First-principles data

TiNbAlC [P-3m1, trigonal], -4.5% uniaxial strain along [0001], other dimensions held | PBEsol | density of states within about 0.4 eV of the Fermi level 0.351 states/eV per atom | energy relative to the unstrained cell 27.95 meV/atom | uniaxial stress, positive in tension -14.64 GPa
ordered Sr₀.₂₅Ca₀.₇₅Si₂ [C222, orthorhombic], -2.4% uniaxial strain along [010] | PBEsol | density of states within about 0.4 eV of the Fermi level 0.286 states/eV per atom | uniaxial stress, positive in tension -3.508 GPa
SrLaCuO₄ [Cmmm, orthorhombic] | LDA+U | density of states within about 0.4 eV of the Fermi level 0.274 states/eV per atom
CoZnO₂ [Cm, monoclinic], -1.5% biaxial strain in the (001) plane | PBEsol | density of states within about 0.4 eV of the Fermi level 0.366 states/eV per atom | largest spin moment on one atom 2.244 μB | energy relative to the unstrained cell 3.694 meV/atom | mean in-plane stress, positive in tension -3.271 GPa
Ti₃TaNb₂C₆ [P2/m, monoclinic], +1.5% shear strain between [100] and [001] | r2SCAN | density of states within about 0.4 eV of the Fermi level 0.282 states/eV per atom | energy relative to the unstrained cell 1.671 meV/atom | shear stress 3.343 GPa
IrNi₂ [I4/mcm, tetragonal] | revPBE | density of states within about 0.4 eV of the Fermi level 1.653 states/eV per atom | spin polarisation near the Fermi level -19.97 % | largest spin moment on one atom 0.383 μB
Ga₄Al₃N₄As₃ [Cm, monoclinic] | PBEsol | density of states within about 0.4 eV of the Fermi level 0.069 states/eV per atom
CuSe [Cmcm] | PBE | density of states within about 0.4 eV of the Fermi level 0.384 states/eV per atom
Cu₄SnBi₁₀ [R3m, rhombohedral] | PBE (remark: doubtful: the cell's symmetry or starting geometry may have kept it from a lower structure) | density of states within about 0.4 eV of the Fermi level 0.293 states/eV per atom
LiAg2Al [P4/mmm], P4/mmm order with 33% unlike pairs | LDA (remark: doubtful) | density of states within about 0.4 eV of the Fermi level 0.286 states/eV per atom
W₃MoSe₂Te₆ [Pm, monoclinic], +0.5% biaxial strain in the (001) plane | rVV10 | density of states within about 0.4 eV of the Fermi level 0.299 states/eV per atom
Ga₃N₂P [P6₃mc, hexagonal], at 1.5 GPa | r2SCAN | density of states within about 0.4 eV of the Fermi level 0.049 states/eV per atom
Zr₄AlN₃ [P6₃/mmc, hexagonal], at 7.5 GPa | LDA | density of states within about 0.4 eV of the Fermi level 0.244 states/eV per atom
ordered Sn₁.₅Ge₀.₅C [Cm, monoclinic] | PBEsol | density of states within about 0.4 eV of the Fermi level 0.120 states/eV per atom
ZnCdPbO₃ [P4mm, tetragonal], at 6 GPa | rev-vdW-DF2 | density of states within about 0.4 eV of the Fermi level 0.091 states/eV per atom
tellurium [P4/mmm, tetragonal] | PBE+D3 | density of states within about 0.4 eV of the Fermi level 0.597 states/eV per atom | shear modulus (Hill average) 10.33 GPa | Young's modulus (Hill average) 29.22 GPa | energy relative to the P3121 structure 24.89 meV/atom | Poisson's ratio (Hill average) 0.414 [observed: Te (A8, P3121): shear modulus = 15.7 GPa; Te (P3121): Young's modulus = 41.3 GPa (298 K, crystallographic direction not reported); Te (hexagonal, P3121): Poisson's ratio = 0.33]
RuCo₂Ni₂Si₁₀ [I4mm, tetragonal], at 12 GPa | PBE | density of states within about 0.4 eV of the Fermi level 0.260 states/eV per atom
Bi2Sr2CaCu2O8 [I4/mmm], at 3 GPa | PBE+D3(BJ) | density of states within about 0.4 eV of the Fermi level 0.163 states/eV per atom
Ag2PdSn [P3m1], at 8 GPa | LDA (VWN) | density of states within about 0.4 eV of the Fermi level 0.361 states/eV per atom
AlB₂As₃ [P-3m1, trigonal], at 3 GPa | PBE+D3(BJ) | density of states within about 0.4 eV of the Fermi level 0.329 states/eV per atom
Pb₃Si₃C₄Ge₂ [P3m1, trigonal] | r2SCAN | density of states within about 0.4 eV of the Fermi level 0.164 states/eV per atom
Mg5Co9P7 [P-6], +1% uniaxial strain along [0001] | PBE | density of states within about 0.4 eV of the Fermi level 0.682 states/eV per atom | energy relative to the unstrained cell 0.738 meV/atom | uniaxial stress, positive in tension 1.326 GPa
Sn₂Ge₃Si₇ [Cm, monoclinic], +3% uniaxial strain along [001] | LDA | density of states within about 0.4 eV of the Fermi level 0.182 states/eV per atom
WSnS₄ [Imma, orthorhombic], -2% biaxial strain in the (001) plane | r2SCAN | density of states within about 0.4 eV of the Fermi level 0.375 states/eV per atom